Computed values

When B27 titanium monosilicide(001) (d_slab = 7.4 Å) is calculated with PBE, the work function is 3.97 eV.

We ran AM05 on L10 PtFe(110) (d_slab = 7.6 Å) and found that its work function is 4.77 eV.

When a sheet of ZrSeTe (space group P3m1) (2 layers) is calculated with PBEsol (remark: doubtful), the work function is 5.09 eV.

When cadmium on the antimony site (site 1 of 2) in a sheet of ScBiSb2Te6 (1/4 substitution) is calculated with PBE (remark: doubtful), the work function is 4.97 eV.

We ran r2SCAN on the (110) surface of beta-SrSi2 (space group I41/amd) (4.7 Å film) and found that its work function is 2.90 eV.

As measured, Ru (P63/mmc) has a work function of 5.52 eV ((001) face, macroscopic work function). When the (001) surface of Ru (space group Fm-3m) (3.8 Å film) is calculated with PBE, the work function is 4.75 eV.

When D03 triiron silicide(110) (d_slab = 7.9 Å) is calculated with PBE, the work function is 4.77 eV.

We ran PBE on TaCu(11-20) (space group R-3m, no. 166) (d_slab = 9.7 Å) and found that its work function is 3.74 eV.

We ran PBE on Ni2CuSn(100) (space group Ama2, no. 40) (d_slab = 6.4 Å) and found that its work function is 4.60 eV.

When LaAuSb2(100) (space group P4/nmm, no. 129) (d_slab = 8.8 Å) is calculated with LDA, the work function is 3.94 eV.

We ran LDA on Ta2Co(101) (space group I4/mcm, no. 140) (d_slab = 9.7 Å) and found that its work function is 4.54 eV.

We ran LDA on NiCuAl2(110) (space group P4/mmm, no. 123) (d_slab = 4.1 Å) and found that its work function is 4.84 eV.